DFT results

1. Co3RuB5 (space group I41/amd): r2SCAN (remark: the magnetic order is undecided) maximum local moment m<sub>max</sub> 0.43 μB, μ<sub>0M</sub> 0.00 T, spin polarization ratio at the Fermi energy (absolute value) 0.00 %, energy advantage of parallel spin alignment over the best alternative arrangement -3 meV per magnetic atom
2. AuTlTe (310) (space group Pbca): r2SCAN surface energy σ 0.15 J/m2
3. TaCsN<sub>2</sub> (space group I-42d): r2SCAN total magnetic moment per atom 0.00 μ_B/atom
4. rhombohedral AlBiO<sub>3</sub> (space group R3c): r2SCAN total magnetic moment per atom 0.00 μ_B/atom